Calculations on TaTe4 (tantalum tetratelluride) [P4/mcc, #124] with HSE06 + spin-orbit coupling yield an equilibrium electron-hole pair density of the undoped crystal at 300 K of 1.2e+21 per cm³, an equilibrium electron-hole pair density of the undoped crystal at 600 K of 1.2e+21 per cm³ and an equilibrium electron-hole pair density of the undoped crystal at 900 K of 1.3e+21 per cm³.

With r2SCAN + spin-orbit coupling, we obtain for GaSr2GeP [P21/m, #11] (remark: The undoped crystal's own electrons and holes change the coefficient by 10 μV/K or more up to 10¹⁸ per cm³ at 300 K, up to 10¹⁹ at 600 K and up to 10²⁰ at 900 K, and the second set's often at heavier doping and lower temperature too. Those values hang on the gap, and on giving electrons and holes the same relaxation time. r2SCAN usually makes a gap too narrow. HSE06 gives these bands a gap of 0.39 eV) an equilibrium electron-hole pair density of the undoped crystal at 300 K of 1.2e+18 per cm³, an equilibrium electron-hole pair density of the undoped crystal at 600 K of 1.3e+19 per cm³ and an equilibrium electron-hole pair density of the undoped crystal at 900 K of 4.1e+19 per cm³.